Within HSE06 (relaxed in HSE06), interstitial O in amorphous InGaZnO4 of low density (5.53 g/cm³) (remark: a learned potential made the glass; not checked against measurements; it may sooner change its charge at most sites; a lower hop is often missed) is found to have a standard deviation over sites of the lowest single-hop barrier (charge 0, the O-O bond passes to another pair of O) of 0.21 eV.

an O vacancy holding two H in amorphous In-Ga-Zn oxide (In:Ga:Zn = 1:3:6) was studied in hybrid DFT (HSE06) (remark: a learned potential made the glass; not checked against measurements; a larger cell would probably lower r2SCAN's barrier at some sites), where its standard deviation over sites of the lowest single-hop barrier (charge 0, from two H on metals to H2) equals 0.36 eV.

Within HSE06 (relaxed in HSE06), Cl at an interstitial site in amorphous In-Ga-Zn oxide (In:Ga:Zn = 1:1:2 at. ratio) (remark: a learned potential made the glass; not checked against measurements; a lower hop is often missed; one hop doesn't show how mobile it is) is found to have a standard deviation over sites of the lowest single-hop barrier (charge -1, Cl moves to another place) of 0.53 eV.

Within HISS, interstitial F in non-crystalline In-Ga oxide of metal ratio In:Ga = 1:5 (remark: a learned potential made the glass; not checked against measurements; a lower hop is often missed; one hop doesn't show how mobile it is) is found to have a standard deviation over sites of the lowest single-hop barrier (charge -1, F moves to another place) of 0.47 eV.

Within DD-PBE0, interstitial O in non-crystalline In-Zn oxide of metal ratio In:Zn = 1:2 (remark: a learned potential made the glass; not checked against measurements; it may sooner change its charge at some sites; a lower hop is often missed) is found to have a standard deviation over sites of the lowest single-hop barrier (charge -2, the spare oxide ion moves on) of 0.36 eV.

Within HISS, interstitial H in non-crystalline In-Sn oxide of metal ratio In:Sn = 9:1 (remark: a learned potential made the glass; not checked against measurements) is found to have a standard deviation over sites of the lowest single-hop barrier (charge +1, the proton moves to another O) of 0.29 eV.

F at an interstitial site in amorphous In-Ga-Zn oxide (In:Ga:Zn = 3:1:1 at. ratio) was studied in hybrid DFT (HSE06) (remark: a learned potential made the glass; not checked against measurements; a lower hop is often missed; one hop doesn't show how mobile it is), where its standard deviation over sites of the lowest single-hop barrier (charge -1, F moves to another place) equals 0.29 eV.

interstitial O in amorphous In-Zn oxide (In:Zn = 5:1) was studied in HSE06 (relaxed in HSE06) (remark: a learned potential made the glass; not checked against measurements; it may sooner change its charge at most sites; a lower hop is often missed), where its standard deviation over sites of the lowest single-hop barrier (charge -2, the spare oxide ion moves on) equals 0.33 eV and its standard deviation over sites of the lowest single-hop barrier (charge 0, the O-O bond passes to another pair of O) equals 0.20 eV.

Within HISS, interstitial H in non-crystalline Sn-Zn oxide of metal ratio Sn:Zn = 1:1 (remark: a learned potential made the glass; not checked against measurements; only 5 of 18 sites gave a value; in r2SCAN it would probably ionise first at most sites; a larger cell would probably lower r2SCAN's barrier at some sites) is found to have a standard deviation over sites of the lowest single-hop barrier (charge -1, from H on metal to a hydroxyl) of 0.25 eV.

Within HSE06 (relaxed in HSE06), interstitial H in non-crystalline In-Sb oxide of metal ratio In:Sb = 5:1 (remark: a learned potential made the glass; not checked against measurements; only 4 of 12 sites gave a value; a larger cell would probably lower r2SCAN's barrier at most sites) is found to have a standard deviation over sites of the lowest single-hop barrier (charge -1, from H on metal to a hydroxyl) of 0.14 eV.

substitutional Cl at the O site in a-InGaZnO with In:Ga:Zn = 1:4:1 was studied in HISS (remark: a learned potential made the glass; not checked against measurements; a lower hop is often missed; one hop doesn't show how mobile it is), where its standard deviation over sites of the lowest single-hop barrier (charge +1, Cl moves to another place) equals 0.42 eV.

Within DD-PBE0, an H-occupied O vacancy in amorphous In-W oxide with In:W = 14:1 (remark: a learned potential made the glass; not checked against measurements; only 4 of 12 sites gave a value; in r2SCAN it would probably ionise first at some sites) is found to have a standard deviation over sites of the lowest single-hop barrier (charge +1, the O about the H rearrange) of 0.16 eV.

Within DD-PBE0, Cl on O's site in amorphous Ga-Zn oxide (Ga:Zn = 2:1) (remark: a learned potential made the glass; not checked against measurements; a lower hop is often missed; one hop doesn't show how mobile it is) is found to have a standard deviation over sites of the lowest single-hop barrier (charge +1, Cl moves to another place) of 0.89 eV.

F at an interstitial site in amorphous In-Ga-Zn oxide (In:Ga:Zn = 1:2:1 at. ratio) was studied in HISS (remark: a learned potential made the glass; not checked against measurements; a lower hop is often missed; one hop doesn't show how mobile it is), where its standard deviation over sites of the lowest single-hop barrier (charge -1, F moves to another place) equals 0.39 eV.

Within DD-PBE0, H at an interstitial site in amorphous In-W-Zn oxide (In:W:Zn = 3:1:2 at. ratio) (remark: a learned potential made the glass; not checked against measurements; in r2SCAN it would probably ionise first at some sites) is found to have a standard deviation over sites of the lowest single-hop barrier (charge -1, H moves among the metals) of 0.34 eV.

Within HISS, oxygen vacancy in amorphous mixed In–Hf oxide, metal ratio In:Hf = 5:1 (remark: a learned potential made the glass; not checked against measurements) is found to have a standard deviation over sites of the lowest single-hop barrier (charge +2, the vacancy moves) of 0.39 eV.